Task: estimate the LDA on r²SCAN+rVV10 geometries result for substitutional Mg_Ti at the 180° domain boundary on (100) in tetragonal BaTiO<sub>3</sub> (a and b constrained to SrTiO<sub>3</sub> substrate values, total defect charge q = -2, defect at x, y, z = (0.5, 0.5, 0.5) in the non-polar parent phase cell, one per 65 Å² of wall area) (remark: not checked against measurements; the defect partly reverses its neighbours; uncorrected for its images' field, which can attract the wall).
Answer: defect–domain-wall binding energy (positive = attractive) 0.036 eV and absolute value of the defect energy difference between the two domains 0.000 eV

Q: What does HSE06 on r²SCAN+rVV10 geometries give for substitutional P on the N site at the 180° domain wall lying in the (21-30) plane of wurtzite GaN (stepped IDB* (a kink each 2½ cells), propagating through movement of those kinks, net defect charge 0, one defect in each 87 Å² of wall) (remark: not checked against measurements)?
A: The defect–domain-wall binding energy (positive = attractive) is 0.034 eV and the absolute value of the defect energy difference between the two domains is 0.000 eV.

Task: estimate the LDA on r²SCAN+rVV10 geometries result for Gd in place of Ga at the 180° domain wall on (21-30) in wurtzite GaN (an IDB* with a kink every 2½ cells, whose step moves those kinks, charge 0, one defect per 87 Å² of wall) (remark: not checked against measurements).
Answer: defect–domain-wall binding energy (positive = attractive) 0.155 eV and absolute value of the defect energy difference between the two domains 0.000 eV

Task: estimate the r²SCAN on r²SCAN+rVV10 geometries result for a proton bound to O at the head-to-tail 90° domain wall on (101) in tetragonal PbTiO3 (+1 charge state, defect on the (0, 0.5, 0.5) site of the nonpolar parent phase's unit cell, one defect for every 89 Å² of wall) (remark: not checked against measurements; the periodic cell distorts the wall's potential step; uncorrected for its images' field, which can attract the wall).
Answer: defect–domain-wall binding energy (positive = attractive) 0.085 eV and absolute value of the defect energy difference between the two domains 0.030 eV

Q: What does PBEsol on r²SCAN+rVV10 geometries give for substitutional Fe_Hf defect at the (010) 180° domain wall of Pca2_1 Hf<sub>0.5</sub>Zr<sub>0.5</sub>O<sub>2</sub> (Pbca-like wall with tetragonal mode reversed and polar layers in registry, layered cation order along c, q = -1, defect at (0, 0, 0) in the nonpolar parent cell, one defect per 53 Å² of wall) (remark: not checked against measurements; uncorrected for its images' field, which can attract the wall)?
A: The defect–domain-wall binding energy (positive = attractive) is 0.003 eV and the absolute value of the defect energy difference between the two domains is 0.000 eV.

Q: What does HSE06 on r²SCAN+rVV10 geometries give for a vacancy of O at the 180° domain wall on (010) in polar orthorhombic (Pca21) HfO2 (with the tetragonal pattern kept and the polar layers in register, at +1% biaxial strain across the polar axis, charge +2, defect at (0.25, 0.75, 0.25) of the non-polar parent's cell, 3-fold O site, one defect per 53 Å² of wall) (remark: not checked against measurements; the wall slides freely from some places; the wall is held partway through a step, so it depends on the defects' spacing; uncorrected for its images' field, which can attract the wall)?
A: The defect–domain-wall binding energy (positive = attractive) is 0.496 eV.

Task: estimate the PBEsol on r²SCAN+rVV10 geometries result for substitutional N_O defect at the (010) 180° domain wall of Pca2_1 HfO<sub>2</sub> (with the tetragonal pattern kept and the polar layers in register, at -2% biaxial strain across the polar axis, charge -1, defect at (0.25, 0.75, 0.25) of the non-polar parent's cell, 3-fold O site, one defect per 52 Å² of wall) (remark: not checked against measurements; the wall slides freely from some places; the wall is held partway through a step, so it depends on the defects' spacing; uncorrected for its images' field, which can attract the wall).
Answer: defect–domain-wall binding energy (positive = attractive) 0.392 eV

Task: estimate the LDA on r²SCAN+rVV10 geometries result for an interstitial O at the 180° domain wall on (100) in polar orthorhombic (Pca21) Hf0.5Zr0.5O2 (with the tetragonal pattern reversed and the polar layers in register, cations ordered in planes that alternate along c, charge -2, defect at (0, 0, 0.5) of the non-polar parent's cell, one defect per 51 Å² of wall) (remark: not checked against measurements; the extra O can hold its layer partly reversed; the wall slides freely from some places; uncorrected for its images' field, which can attract the wall).
Answer: defect–domain-wall binding energy (positive = attractive) 0.391 eV